Calculated properties

1. RbAg3Nb4O12 (C2/m): at 0 K, the Pockels tensor maximum rij^S 0.00 pm/V, maximum clamped n³r/ε (ε along the applied field) 0.00 pm/V, n³r^S in the optimum orientation 0.0 pm/V
2. LiAgV2O6 (R3): at 0 K, r²SCAN+D4 maximum rij^S 11.99 pm/V, maximum n³r (clamped) 172.8 pm/V, maximum clamped n³r/ε (ε along the applied field) 11.35 pm/V
3. SbAsS3 (Pna21): at 0 K, r²SCAN+D4 maximum rij^S 10.44 pm/V, maximum n³r (clamped) 183.5 pm/V, maximum clamped n³r/ε (ε along the applied field) 17.01 pm/V
4. LiAgNb2O6 (Cc): at 0 K, r²SCAN+rVV10 maximum rij^S 77.76 pm/V, n³r^S in the optimum orientation 1073.2 pm/V, maximum clamped n³r/ε (ε along the applied field) 10.63 pm/V
5. Rb2Br3ClF2 (P4mm): at 0 K, r²SCAN maximum rij^S 3.87 pm/V, n³r^S in the optimum orientation 38.3 pm/V, maximum clamped n³r/ε (ε along the applied field) 1.50 pm/V
6. CsHIF7 (P-1): at 0 K, the Pockels tensor maximum rij^S 0.00 pm/V, clamped (n³r/ε)_max with ε along the field 0.00 pm/V, maximum n³r (clamped) 0.00 pm/V
7. Au2O3 (Fdd2): at 0 K, r²SCAN+rVV10 maximum rij^S 1.59 pm/V, maximum n³r (clamped) 22.3 pm/V, clamped (n³r/ε)_max with ε along the field 3.55 pm/V
8. K6ZnS4 (P63mc): at 0 K, r²SCAN+rVV10 maximum rij^S 2.36 pm/V, n³r^S in the optimum orientation 14.9 pm/V, maximum clamped n³r/ε (ε along the applied field) 2.15 pm/V